NH2/NH-terminated β-Si3N4(0001) (6.0 NH2 nm⁻², 6.0 NH nm⁻²), reaction Ni(CO)4 → Ni(CO)3* + CO (neutral ligand's displacement), in-plane supercell area 1.50 nm²
functional: transition-state theory on r2SCAN+rVV10
remark: not checked against measurements
log rate (base 10, s⁻¹ per free site) with the gas at 1 Torr as the initial state, at 100 °C: -7.8
log rate (base 10, s⁻¹ per free site) with the gas at 1 Torr as the initial state, at 200 °C: -5.5
log rate (base 10, s⁻¹ per free site) with the gas at 1 Torr as the initial state, at 300 °C: -4.0
log rate (base 10, s⁻¹ per free site) with the gas at 1 Torr as the initial state, at 400 °C: -2.9
log10 k_ads→TS (k in s⁻¹) at 100 °C: -1.4
log10 k_ads→TS (k in s⁻¹) at 200 °C: 1.9